Computed values

GGA-PBEsol run on MgPd2As [Pnma] (remark: without LO-TO splitting) finished: highest zone-center phonon = 257 cm-1
r²SCAN run on Ra2LaMoO6 (radium lanthanum molybdenum oxide) [I4/mmm] finished: density of states within about 0.4 eV of the Fermi level = 0.424 states/eV per atom
DFT-LDA run on ordered InAs0.25Sb0.75 (0 1 0) [C2/m], 6.2 Å thick film (remark: doubtful: it includes the strain energy of another functional's geometry) finished: surface energy = 0.65 J/m2
HSE run on Ca2Au6Sb (calcium gold antimonide), (10-10) thin film, thickness t ≈ 11 Å (ordered-cell indices) finished: calculated band gap = 0.00 eV
r2SCANh run on AuK5O2Te [P4/mmm], v_Te^{×}, 36 atoms per supercell finished: calculated widest gap near the Fermi level = 1.565 eV, calculated gap between filled and empty levels = 0.328 eV
HSEsol+SOC run on intermetallic Sc5IrNi4 (1 0 1) [P4/mmm], 9.2 Å thick film finished: work function = 3.66 eV
GGA-PBEsol run on Mo6CoAg [Pm-3] finished: density of states within about 0.4 eV of the Fermi level = 1.032 states/eV per atom, spin polarisation near the Fermi level = -11.41 %, largest spin moment on one atom = 0.845 μB
optB88-vdW run on SnPtSe4 [C2/m], As substituting for Se (next to 2 Pt and 1 Sn), 1 in 24 finished: calculated widest gap near the Fermi level = 0.276 eV, calculated gap between filled and empty levels = 0.000 eV
r²SCAN run on intermetallic MnFe2Pd4Ni5 [P4mm] finished: density of states within about 0.4 eV of the Fermi level = 0.578 states/eV per atom, spin polarisation near the Fermi level = -50.35 %, largest spin moment on one atom = 3.892 μB
r2SCAN+D4+SOC run on Al5In3P6Sb2 [Cm], v_In^{×} (site 1 of 3), 48 atoms per supercell finished: density of states within about 0.4 eV of the Fermi level = 0.166 states/eV per atom
HSE run on K2HgSnSe4 [I-42m], (100) surface, 12.0 Å film finished: ionization potential = 6.18 eV
DFT-LDA run on ZrNbO4 [I41md], (110) surface, 9.6 Å film (remark: doubtful: it includes the strain energy of another functional's geometry) finished: surface energy = 1.33 J/m2
PET-OMat-S+D3(BJ) (machine-learned potential) run on K3BAs2 [C2/c] finished: volume = 30.1 Å³/atom
HSE run on intermetallic CoNiCu (1 1 0) [P4mm], 6.9 Å thick film finished: calculated band gap = 0.00 eV
GGA-PBEsol run on Fe2P2O7, (010) thin film, thickness ~12 Å, Cr replacing the outermost Fe atoms finished: mean distance to the nearest neighbour = 1.617 Å, height between the outermost atoms = 10.83 Å, distance from a replaced site to the nearest atom of the rest of the film = 1.955 Å
GGA-PBEsol run on NiPd7Cu2Ag2 [P1] finished: density of states within about 0.4 eV of the Fermi level = 1.268 states/eV per atom, spin polarisation near the Fermi level = -20.34 %, largest spin moment on one atom = 0.711 μB, energy of mixing from Pd4CuAg and Ni4CuAg in the C2/m structure = 4.647 meV/atom
GGA-PBEsol run on ordered Mg0.5Zn0.5O (1 0 0) [Pmmn], 7.5 Å thick film finished: ionization potential = 4.76 eV
HSE run on intermetallic Ca2PtPd3Al4 [P-4m2], Pt_Pd^{×} (5-fold site), 30-site supercell, all Δμ = 0 relative to the elemental phases (remark: doubtful: it includes the strain energy of another functional's geometry) finished: formation energy = -0.78 eV
SOGGA run on Zr2TiVS8 (zirconium titanium vanadium sulfide) [P2/m] finished: density of states within about 0.4 eV of the Fermi level = 0.348 states/eV per atom, spin polarisation near the Fermi level = 63.99 %, largest spin moment on one atom = 1.056 μB
HSE run on intermetallic SrMgZn [P31m], Mg_i^{×}, 27 atoms per supercell finished: density of states within about 0.4 eV of the Fermi level = 0.576 states/eV per atom
r2SCAN+D4 run on BaAl2S4 (barium aluminum sulfide) [I422], (1 0 0) face, 11.5 Å thick film finished: electron affinity = 2.52 eV
HISS run on intermetallic Ni2Cu [I4_1/amd] finished: magnetic moment = 0.63 μB/atom
HSE run on matlockite-type BaFI (1 0 0), 6.9 Å thick film finished: calculated smallest direct gap = 4.074 eV
HSEsol run on intermetallic Pt7Zn2 [P-31m] finished: volume = 14.4 Å³/atom
r²SCAN run on cubic perovskite BaNbO3 [Pm-3m], Re substituting for Nb, 1 in 8 finished: lattice constant a = 4.090 Å, mean distance from the doped site to its 6 nearest neighbours = 2.084 Å, change in volume per atom = -0.707 %
HSE run on intermetallic Ta4VMo [I4/mmm] finished: volume = 16.8 Å³/atom
HSE run on intermetallic La2Rh2Zn, (001) thin film, slab thickness of about 12 Å, indexed in the ordered cell, Rh atoms nearest the surface replaced with Pt finished: density of states within about 0.2 eV of the Fermi level = 0.616 states/eV per atom
HSE run on intermetallic MgLa2Al [P4/mmm], Si_Al, site fraction 1/8 finished: density of states within about 0.4 eV of the Fermi level = 0.630 states/eV per atom
HISS run on intermetallic Ag2Cu [P4/nmm] finished: density of states within about 0.2 eV of the Fermi level = 0.227 states/eV per atom
GGA-PBEsol run on La2LuScO6 (lanthanum lutetium scandium oxide) [P-6m2] finished: elastic Debye temperature = 412.2 K
r2SCAN+D3(BJ) run on HfZr2S6 (hafnium zirconium sulfide) [P-31m], two-dimensional structure, 3 layers thick finished: ionization potential = 6.73 eV
MACE-MPA-0 (machine-learned potential) run on CuHfNS [R-3m], O substituting for S, 1 in 8 finished: substitution energy = -1.45 eV